DFT results

Q: What does HSE06 give for tetragonal LiMgBN2 (I-4m2)?
A: The calculated minimum direct band gap is 4.70 eV.

Q: What does HSE06 give for tetragonal potassium monosilicide (I41/acd)?
A: The calculated minimum direct band gap is 2.01 eV.

Q: What does HSE06+D3 give for Cs3Li2CuTe3 (Pmmn)?
A: The calculated minimum direct band gap is 2.31 eV, the calculated E_gap with SO coupling is 1.99 eV, the mass density is 5.13 g/cc and the decomposition energy ΔE_d (compound minus competing phases) is 19 meV atom⁻¹.

Task: estimate the HSE06 result for monoclinic La4Al2O9 (P21/c).
Answer: calculated minimum direct band gap 5.77 eV, calculated E_gap with SO coupling 5.74 eV, mass density 5.30 g/cc and decomposition energy ΔE_d (compound minus competing phases) -7 meV atom⁻¹